CsPd2Rh2O8 (P42/m) was studied in r2SCAN meta-GGA, where its cell volume per atom equals 12.4 Å^3/atom.

Within HSE06 hybrid DFT, Sr2Al2S5 (P41212) is found to have a calculated energy band gap of 4.42 eV.